DFT results

## amorphous SiO2 film surface with an areal OH density of 4.1/nm², reaction O-H* + SiH3(nBu) → O-SiH2(nBu)* + H2 (SiH3(nBu) = butylsilane), 1.45 nm² cell
optB88-vdW//r²SCAN+rVV10 results
remark: r2SCAN+rVV10 missed its lab check on barriers; one patch of a glass that a learned potential made; the slab has a lower form
E_a from the adsorbed state: 1.53 eV
transition-state level, with the zero of energy at the separated reactants: 0.59 eV

## Si(100)-(2×1):Cl with one Cl per dimer atom, etch step (*Si)2(*SiCl)SiCl + H2O(g) → (*Si)2SiCl(OH) + *SiHCl (H2O breaking the Si-Si dimer bond), 1.18 nm² cell
rev-vdW-DF2//r²SCAN+rVV10 results
remark: r2SCAN+rVV10 missed its lab check on barriers
energy barrier from the adsorbed reactants to the transition state: 1.27 eV
transition-state energy minus the sum of the isolated reactant energies: 1.14 eV
activation energy of the reverse reaction: 1.32 eV
E_a,overall (largest value of later-state energy minus earlier-state energy): 1.27 eV